First-principles data

compound, case, theory, remark, d_min(Hf_ads-Au_surf) [Å], d_min(Cl_ads-Au_surf) [Å], largest change in Hf-Cl bond length on adsorption [Å]
Au(111) with adsorbed HfCl4 and no other surface species or termination layer, "molecular adsorption, coverage 0.86 nm⁻²", r2SCAN+rVV10, the real surface's reconstruction is left out, 2.82, 2.64, 0.163